Calculated properties

1. α-cristobalite SiO2(101) with 4.9 single silanols per nm², band of the Ga-O stretch of OH bonded to Ga (one mode per cell) at the reacting site after the step Ga-O-H* + HfCl4 → Ga-O-HfCl3* + HCl (earlier: GaMe3 binds at O-H and loses Me as CH4, then H2O replaces the grafted group's Me with OH, releasing CH4 (twice)), 1.6 nm² cell: rev-vdW-DF2 (remark: the product may have lower forms) d_avg of the bonds involved in the stretching mode 1.806 Å
2. β-Si3N4(0001) (NH2: 6.0 nm⁻², NH: 6.0 nm⁻²), band of the Si-N stretch of NH bonded to Hf and Si (one mode per cell) at the reacting site after the step N-Hf(NH2)(NMe2)2* + NH3 → N-Hf(NH2)2(NMe2)* + HNMe2 (earlier: Hf(NMe2)4 binds at N-H and loses NMe2 as HNMe2, then NH3 replaces the grafted group's NMe2 with NH2, releasing HNMe2), computational cell 1.5 nm² in area: rev-vdW-DF2 (remark: the product may have lower forms) d_avg of the bonds involved in the stretching mode 1.704 Å